MgPbZn2Se2S2 (space group Cm); PET-OMat-S+D3(BJ) (machine-learned potential); GH: 13.70 GPa; isotropic Young's modulus in the Voigt–Reuss–Hill (VRH) scheme: 37.78 GPa; polycrystalline Poisson's ratio ν (Hill average): 0.379; vL (polycrystal): 3.626 km/s; polycrystalline shear wave velocity: 1.602 km/s; Debye temperature (elastic): 190.1 K
Na3Ba3P2Bi (space group P-62m), at 3 GPa; vdW-DF3-opt2; computed minimum direct band gap: 0.744 eV